Simulation summary

| Crystal | Symmetry | Theory | Lowest zone-centre optic mode frequency (negative when imaginary) [cm⁻¹] |
|---|---|---|---|
| Al3NPAs | Cm | MACE-MPA-0 (machine-learned potential) | 67.88 |